{"compound": "SnGe2Si4", "space_group": "P1", "system": "Tl substituting for Sn (next to 1 Ge, 1 Si and 2 Sn), 1 in 4", "method": "HSE06", "electronic density of states near the Fermi level (within about 0.4 eV) [states/eV per atom]": 0.035}
{"compound": "La2PTe", "space_group": "R3m", "method": "PET-OMat-S (machine-learned potential)", "bulk modulus B [GPa]": 59}
{"compound": "cubic MgSr3P", "space_group": "No. 221", "system": "point defect Se(P), 1/8 substitution", "method": "GGA-PBEsol", "electronic density of states near the Fermi level (within about 0.4 eV) [states/eV per atom]": 0.909}
{"compound": "MgHg2Se2S", "space_group": "P1", "method": "HSE06", "electron effective mass [m_0]": 0.09}
{"compound": "Ca4Pt3Ag", "space_group": "R-3m", "system": "(10-10) surface, 5.7 Å film", "method": "r²SCAN", "electronic density of states near the Fermi level (within about 0.2 eV) [states/eV per atom]": 0.324}
{"compound": "cubic Zr3YN4", "space_group": "No. 221", "system": "point defect Sc(Zr), 1/12 substitution", "method": "BEEF-vdW", "remark": "doubtful", "ΔE_sub [eV]": -0.44}
{"compound": "A15 trimolybdenum silicide", "system": "point defect Cd(Si), doped with 12.5% cadmium", "method": "HSE06", "electronic density of states near the Fermi level (within about 0.4 eV) [states/eV per atom]": 0.386}
{"compound": "MnFe2Co3", "space_group": "P4/mmm", "method": "r²SCAN", "volume [A^3/atom]": 11.5}
{"compound": "orthorhombic Ag2Zn10Cu12Au3", "space_group": "No. 42", "system": "mid pair", "method": "HISS", "remark": "doubtful: it includes the strain energy of another functional's geometry", "energy change ΔE on forming the pair from isolated defects [eV]": -0.115}
{"compound": "MnCu4ZnAl2", "space_group": "P4/mmm", "method": "PBEsol+DMFT", "max. long-lived d moment (PM state) [μB]": 3.054, "largest instantaneous d-shell magnetic moment [μB]": 3.287}
{"compound": "orthorhombic Al2GaAs3", "space_group": "No. 36", "system": "(010)-oriented surface, 10.4 Å thick film", "method": "GGA-PBEsol", "ionization energy [eV]": 5.23}
{"compound": "monoclinic MoTa", "space_group": "No. 12", "system": "(010)-oriented surface, 9.0 Å thick film", "method": "HISS+SOC", "electronic density of states near the Fermi level (within about 0.2 eV) [states/eV per atom]": 0.561}
{"compound": "PtSn2S5Se", "system": "two-dimensional structure", "method": "LDA", "calculated largest gap near EF [eV]": 1.382, "calculated E_LUMO − E_HOMO [eV]": 1.382}
{"compound": "TaW2MoN4", "space_group": "P-6m2", "system": "C substituting for N (next to 3 Mo and 3 W), 1 in 16", "method": "r²SCAN", "ΔE_sub [eV]": 0.15}
{"compound": "monoclinic CdMg2Te3", "space_group": "No. 9", "system": "(010)-oriented surface, 20.5 Å thick film", "method": "HISS", "calculated minimum direct band gap [eV]": 3.135}
{"compound": "Ta6Zn7", "space_group": "R-3m", "system": "(10-11) surface, 4.3 Å film", "method": "r²SCAN+SOC", "electronic density of states near the Fermi level (within about 0.2 eV) [states/eV per atom]": 0.784}
{"compound": "tetragonal ZnCd4S4Te", "space_group": "No. 119", "method": "BEEF-vdW", "remark": "doubtful: it includes the strain energy of another functional's geometry", "heat of formation [eV atom⁻¹]": -0.63}
{"compound": "trigonal Al2Ta5TiC4", "space_group": "No. 164", "system": "neutral point defect Ta(Al), pure-element reservoirs, 48-atom supercell", "method": "PET-MAD-S 1.6 (machine-learned potential)", "formation enthalpy [eV]": 0.87}
{"compound": "tetragonal SnAlTi2", "space_group": "No. 123", "system": "point defect Hf(Ti), 1/16 substitution", "method": "HSEsol", "electronic density of states near the Fermi level (within about 0.4 eV) [states/eV per atom]": 0.466}
{"compound": "tetragonal Au5Pt4", "space_group": "No. 139", "system": "(110)-oriented surface, 6.0 Å thick film", "method": "r²SCAN+D3(BJ)-ATM+SOC", "work function φ [eV]": 5.65}
{"compound": "tetragonal CuAg2SbS4", "space_group": "No. 121", "system": "point defect P(S), 1/16 substitution", "method": "r²SCAN", "lattice parameter along the a axis [Å]": 5.435, "c lattice constant [Å]": 12.08, "average distance from the dopant site to its 4 nearest neighbors [Å]": 2.375, "ΔV/V (per-atom volumes) [%]": -0.370}
{"compound": "ZrNbNO3", "space_group": "P21", "system": "(100) surface, 5.0 Å film", "method": "GGA-PBEsol", "surface formation energy [J/m2]": 1.14}
{"compound": "hexagonal PtCaAs", "space_group": "No. 187", "system": "(11-20)-oriented surface, 4.2 Å thick film", "method": "MACE-MPA-0 (machine-learned potential)", "surface formation energy [J/m2]": 0.76}
{"compound": "tetragonal SnMg2SiP4", "space_group": "No. 82", "system": "(100)-oriented surface, 8.7 Å thick film", "method": "r²SCAN+rVV10", "surface formation energy [J/m2]": 1.19}
{"compound": "Ti4Ta3NbC8", "space_group": "P-1", "system": "neutral Ti-on-Ta antisite (site 1 of 2), 32-atom cell, from the pure elements", "method": "GGA-PBEsol", "formation enthalpy [eV]": -0.48}
{"compound": "chalcopyrite magnesium germanium phosphide", "system": "point defect Pd(Mg), 1/8 substitution", "method": "HSE06", "remark": "doubtful: it includes the strain energy of another functional's geometry", "ΔE_sub [eV]": 1.30}
{"compound": "rhombohedral HfScP2", "space_group": "No. 166", "method": "optPBE-vdW", "remark": "doubtful: it includes the strain energy of another functional's geometry", "heat of formation [eV atom⁻¹]": -1.45}
{"compound": "monoclinic Sc3Se2S2", "space_group": "No. 12", "system": "(110)-oriented surface, 3.5 Å thick film", "method": "WC", "remark": "doubtful: it includes the strain energy of another functional's geometry", "surface formation energy [J/m2]": 0.88}
{"compound": "monoclinic Ag2ThBa2Se5", "space_group": "No. 12", "system": "(100)-oriented surface, 12.7 Å thick film", "method": "vdW-DF2", "calculated band gap [eV]": 1.37}
{"compound": "alpha-PbO2-type germanium dioxide", "system": "point defect Cu(Ge), 1/8 substitution", "method": "HSE06", "ΔE_sub [eV]": 6.45}
{"compound": "In4Se3S", "system": "neutral point defect Vac(Se) (site 3 of 6) in a sheet, supercell of 32 atoms", "method": "r²SCAN", "remark": "doubtful", "ionization energy [eV]": 5.74}
{"compound": "tetragonal MnUBa2S4O2", "space_group": "No. 139", "method": "r²SCAN", "remark": "doubtful", "max. Γ phonon freq. (computed cell) [cm-1]": 738.4}